Computed values

PBEsol+DMFT gives WFe2Ni intermetallic (space group I-4m2, #119) a largest screened d-shell local moment in the paramagnetic phase of 1.132 μ_B and a largest instantaneous d-shell moment m_inst of 2.030 μ_B.